Simulation summary

crystal & system & theory & remark & tilt of the tails from the surface normal [degrees] \\
\hline
pristine m-HfO$_2$(-111) & ordered monolayer of the sulfonic acid C12H26O3S (R-SO3H → RSO3* + H*, R = dodecyl, H* on a surface anion), 2.29 molecules/nm², 1 per cell & rev-vdW-DF2 & this kind of calculation missed its lab check; such tilts were far too large & 67 \\
β-Si$_3$N$_4$(0001) surface bearing 6.0 OH and 6.0 NH per square nanometer & ordered monolayer of the aminosilane C22H49NSi (O-H* + R-SiMe2(NMe2) → O-SiMe2R* + HNMe2, R = octadecyl), 2 molecules/nm², 1 per cell & rev-vdW-DF2 & this kind of calculation missed its lab check; such tilts were far too large & 68 \\
bare monoclinic ZrO2(-111) & ordered monolayer of the carboxylic acid C7H6O2 (R-COOH → RCOO* + H*, R = phenyl, H* on a surface anion), 2.25 molecules per nm², 1 per cell & rev-vdW-DF2 & this kind of calculation missed its lab check; such tilts were far too large & 62 \\
adsorbate-free α-Al$_2$O$_3$(0001) & ordered monolayer of the carboxylic acid C12H24O2 (R-COOH → RCOO* + H*, R = undecyl, H* on a surface anion), 2.56 molecules/nm², 1 per cell & rev-vdW-DF2 & this kind of calculation missed its lab check; such tilts were far too large & 64 \\